{"formula": "WZ gallium(III) arsenide", "case": "(11-20) slab, 10.2 Å film", "lab value": "GaAs (F-43m): ionisation energy = 5.56 eV", "xc": "r2SCAN", "valence band maximum below the vacuum level [eV]": 5.4}
{"formula": "HZO", "sg": "#59", "case": "(010) slab, 5.4 Å film", "xc": "PBE", "valence band maximum below the vacuum level [eV]": 4.8}
{"formula": "RbYCdAs2", "sg": "Cmc21", "case": "(010) surface, 7.5 Å film", "xc": "PBE", "valence band maximum below the vacuum level [eV]": 3.4}
{"formula": "AsSbSTe2", "sg": "#12", "case": "(010) slab, 4.0 Å film", "xc": "PBE", "valence band maximum below the vacuum level [eV]": 5.1}
{"formula": "HfSSe", "sg": "#12", "case": "freestanding sheet, 1 layer", "xc": "HSE06@PBE", "valence band maximum below the vacuum level [eV]": 6.3}
{"formula": "galena (lead sulphide)", "sg": "#225", "case": "(110) slab, 10.6 Å film", "lab value": "PbS (Fm-3m): ionisation energy = 5 eV (photoemission threshold)", "xc": "rSCAN", "valence band maximum below the vacuum level [eV]": 4.5}
{"formula": "2H-zinc(II) selenide", "case": "(11-20) slab, 7.9 Å film", "lab value": "ZnSe (F-43m): ionisation energy = 6.76 eV", "xc": "PBEsol", "valence band maximum below the vacuum level [eV]": 5.9}
{"formula": "delta-zinc dichloride", "case": "(010) slab, 11.7 Å film", "xc": "PBEsol", "valence band maximum below the vacuum level [eV]": 7.5}
{"formula": "2H-SnS2", "sg": "P-3m1", "case": "sheet, 2 layers", "lab value": "SnS2 (P-3m1): ionisation energy = 6.44 eV (single crystal, 300 K, slight surface contamination, possible band bending, XPS)", "xc": "PBE+D3(BJ)", "valence band maximum below the vacuum level [eV]": 6.7}
{"formula": "WSSe", "sg": "#160", "case": "freestanding sheet, 1 layer", "xc": "PBE", "remark": "doubtful", "valence band maximum below the vacuum level [eV]": 5.8}
{"formula": "titania-B", "case": "(100) slab, 17.6 Å film", "lab value": "TiO2 (phase not stated): ionisation energy = 7.3 eV", "xc": "rev-vdW-DF2", "valence band maximum below the vacuum level [eV]": 7.7}
{"formula": "InAl2BP4", "sg": "P3m1", "case": "(11-20) surface, 7.5 Å film", "xc": "LDA", "valence band maximum below the vacuum level [eV]": 5.4}
{"formula": "digold trioxide", "sg": "#43", "case": "(010) slab, 6.4 Å film", "xc": "PBEsol", "valence band maximum below the vacuum level [eV]": 6.6}
{"formula": "InGaAlP3", "sg": "#44", "case": "(010) slab, 6.0 Å film", "xc": "PBE", "valence band maximum below the vacuum level [eV]": 5.3}
{"formula": "GaAl2P2As", "sg": "#44", "case": "(010) slab, 9.8 Å film", "xc": "r2SCAN+D3(BJ)", "valence band maximum below the vacuum level [eV]": 5.6}
{"formula": "PbBrI", "sg": "#160", "case": "freestanding sheet, 1 layer", "xc": "HSE06@PBE", "remark": "doubtful", "valence band maximum below the vacuum level [eV]": 7.1}
{"formula": "InGaZnO4", "sg": "R3m", "case": "(11-20) surface, 8.2 Å film", "xc": "HSE06+D3(BJ)", "valence band maximum below the vacuum level [eV]": 7.1}
{"formula": "PbCdSeTe", "sg": "#160", "case": "(11-20) slab, 8.5 Å film", "xc": "LDA", "valence band maximum below the vacuum level [eV]": 5.1}
{"formula": "B4 magnesium selenide", "case": "(10-10) slab, 14.6 Å film", "xc": "PBEsol", "valence band maximum below the vacuum level [eV]": 6.2}
{"formula": "wurtzite AlP", "sg": "P63mc", "case": "(10-10) surface, 10.0 Å film", "xc": "PBEsol", "valence band maximum below the vacuum level [eV]": 5.7}
{"formula": "r-boron nitride", "case": "freestanding sheet, 4 layers", "xc": "r2SCAN+rVV10", "remark": "doubtful", "valence band maximum below the vacuum level [eV]": 5.7}
{"formula": "theta-aluminium oxide", "case": "(100) slab, 11.6 Å film", "xc": "PBEsol", "valence band maximum below the vacuum level [eV]": 7.0}
{"formula": "In3Al2P5", "sg": "R3m", "case": "(11-20) surface, 6.1 Å film", "xc": "PBE", "valence band maximum below the vacuum level [eV]": 5.3}
{"formula": "brucite MgH2O2", "sg": "P-3m1", "case": "sheet, 1 layer", "xc": "PBE0@PBE", "valence band maximum below the vacuum level [eV]": 6.3}
{"formula": "yttrium niobate", "sg": "#13", "case": "(001) slab, 5.3 Å film", "xc": "PBE", "valence band maximum below the vacuum level [eV]": 7.0}
{"formula": "Pb2SSe", "sg": "R-3m", "case": "(11-20) surface, 8.6 Å film", "xc": "PBE", "valence band maximum below the vacuum level [eV]": 4.7}
{"formula": "LuGaO3", "sg": "C2/m", "case": "(001) surface, 11.9 Å film", "xc": "PBE+D3(BJ)", "valence band maximum below the vacuum level [eV]": 6.5}
{"formula": "Cr2I2ClBr3", "case": "freestanding sheet", "xc": "MS2", "remark": "doubtful", "valence band maximum below the vacuum level [eV]": 6.7}
{"formula": "GeSiO4", "sg": "#65", "case": "(010) slab, 6.1 Å film", "xc": "PBE", "valence band maximum below the vacuum level [eV]": 8.1}
{"formula": "BiSbTe3", "sg": "#11", "case": "freestanding sheet, 2 layers", "xc": "PBE0@PBE", "valence band maximum below the vacuum level [eV]": 5.2}
{"formula": "CsCNS", "sg": "Pnma", "case": "(100) surface, 4.0 Å film", "xc": "PBE", "valence band maximum below the vacuum level [eV]": 5.4}
{"formula": "lithium aluminum disulfide", "sg": "#156", "case": "(11-20) slab, 11.3 Å film", "xc": "rev-vdW-DF2", "valence band maximum below the vacuum level [eV]": 6.2}